Calculated properties

With r2SCAN+rVV10, we obtain for PrPdSb$_{2}$ [P4/nmm] a reflectance (450 nm) of 45 %, a reflectance (550 nm) of 42 %, a reflectance (633 nm) of 53 % and a reflectance (650 nm) of 56 %. With r2SCAN+rVV10, we obtain for SmAg(C₂O₄)(SO₄)·2H₂O [P2₁/c] an electron mass (at 2° from the normal to the ab plane) of 1.8 m_e and an electron mass (at 2° from a) of 11 m_e. Calculations on Ni$_{2}$AuIn$_{4}$ [R-3m] with r²SCAN yield a nearest neighbours (Ni–Au) of 2.63 Å and a nearest neighbours (Ni–In) of 2.63 Å. With r2SCAN+rVV10, we obtain for C6H4O2NBr [P-1] an electrons per atom (filled shells, N 2p) of 2.0, a band centre from the valence band top (filled shells, N 2p) of -7.66 eV, an electrons per atom (filled shells, Br 4p) of 5.0 and a band centre from the valence band top (filled shells, Br 4p) of -1.81 eV. Calculations on hexagonal Rb$_{3}$Sb [P6$_{3}$/mmc] with r2SCAN+rVV10 yield an electrons per atom (filled shells, Rb 4p) of 6.0, a band centre from the valence band top (filled shells, Rb 4p) of -12.27 eV, an electrons per atom (filled shells, Sb 5s) of 1.8, a band centre from the valence band top (filled shells, Sb 5s) of -7.24 eV, an electrons per atom (filled shells, Sb 5p) of 4.7 and a band centre from the valence band top (filled shells, Sb 5p) of -0.37 eV. Calculations on Hf$_{2}$Ir$_{5}$Ge [Pbam] with r²SCAN yield a permittivity at 633 nm (ε1) of 14 and a permittivity at 633 nm (ε2) of 23. With r²SCAN, we obtain for Mg$_{2}$In$_{9}$Sn [P4/mmm] a bulk modulus of 45 GPa. Calculations on NbIrCuGa [F-43m] with r²SCAN yield an electron density of states mass of 0.78 m_e, an effective density of conduction states at 300 K of 1.7e+19 per cm³, a distance to the next conduction band of 0.16 eV, a hole mass of 1.1 m_e, a hole density of states mass of 4.8 m_e and an effective density of valence states at 300 K of 2.7e+20 per cm³.